Formula; Symmetry; Method; Remark; Result
K4Na2PBi; P-6m2, No. 187; DFT (PBEsol); -; cell volume per atom 34 Å^3/atom
AlB3P2Bi2; Cmm2, No. 35; DFT (r2SCAN); -; cell volume per atom 18 Å^3/atom
PdGeS4; P2/m; rVV10; -; lowest optical phonon frequency at Γ (imaginary shown as negative) 117.5 cm⁻¹
K2LuGaO4; P2/m, No. 10; DFT (r2SCAN); -; cell volume per atom 14 Å^3/atom
TaW2Ru; Pm, No. 6; r²SCAN+SOC; -; formation energy from the elements 0.0 eV per atom
SrSnN2; I-42d, No. 122; DFT (PBEsol); doubtful; "average electronic part of the relative permittivity 6.578; mean long-wavelength refractive index 2.565"
CoIr3; P4/mmm, No. 123; MACE-MPA-0 (machine-learned potential); -; max. Γ phonon freq. (computed cell) 206.6 cm⁻¹
SnZr2S3Se3; P3m1, No. 156; HSE06+D3(BJ); -; incompressibility 43 GPa